{"compound": "antipolar orthorhombic (Pbca) Hf0.5Zr0.5O2 with Sr on 6.25% of the cation sites and compensating vacancies on 3.12% of the O sites", "system": "clamped to the polar phase's (111) plane at +2% biaxial strain, in its own lowest orientation, one quasi-random Hf15Zr15Sr2O62 cell", "method": "r2SCAN+rVV10", "mean Bader net atomic charge on strontium [e]": 1.61, "mean Bader net atomic charge on hafnium [e]": 2.72, "mean Bader net atomic charge on zirconium [e]": 2.68, "mean Bader net atomic charge on oxygen [e]": -1.36}